Simulation summary

Compound & Symmetry & Case & Theory & Remark & Result \\
\hline
calcium thallium chloride CaTl2Cl4 & C2/m, monoclinic & - & SevenNet-l3i5 (machine-learned potential) & - & Hill shear modulus 6.42 GPa; E_Hill 16.48 GPa; polycrystalline Poisson's ratio ν (Hill average) 0.284; polycrystalline longitudinal sound velocity 2.203 km/s; isotropic aggregate V_S 1.210 km/s; Debye temperature from elastic constants 126.6 K \\
Cr3VCN & Imm2 & - & DFT-LDA & doubtful: it includes the strain energy of another functional's geometry & ΔH_f -0.39 eV/atom \\
intermetallic LaPt4Zn & P-6m2, hexagonal & - & r2SCAN+SOC & - & average volume per atom 18.4 A^3/atom \\
Al2PAs & P3m1, trigonal & (0001) in-plane biaxial strain of -1.2% & HSE06 hybrid DFT & - & computed electronic band gap 2.36 eV \\
intermetallic TaMnIrAl & F-43m, cubic & - & DFT (PBEsol) & - & lowest zone-center optical phonon frequency (negative if imaginary) 171.7 cm-1 \\
calcium platinum tungsten oxide CaPtWO6 & P312, trigonal & - & DFT-LDA & doubtful & electron effective mass m* 3.70 m₀ \\
V7Pt & Im-3m & - & MACE-MPA-0 (machine-learned potential) & - & average volume per atom 13.6 A^3/atom \\
Ca2CO4 & Pnma & on the lattice of Ca2SiO4 & HSE06 hybrid DFT & - & computed electronic band gap 4.93 eV \\